Computed values

| compound | symmetry | theory | computed band gap [eV] |
|---|---|---|---|
| RbAlTeS | Cc | HSEsol | 3.7 |
| CoAuSe₂Br₄ | C2 | r²SCAN+rVV10 | 0.9 |
| KAgHgTeSe | Cmc2₁ | G0W0 with spin-orbit coupling | 1.9 |
| RbMo₃O₈ | P3̄m1 | HSE06 | 1.8 |
| Li₅Cu₃Re₈O₃₂ | P3 | HSE06 | 3.3 |
| Tl3BiCl6 | P21/c | r²SCAN+rVV10 | 3.0 |
| CsRuOBr₄ | P4₂/mmc | r2SCAN | 0.0 |
| SrMg₅P₄ | I4̄m2 | LAK | 1.9 |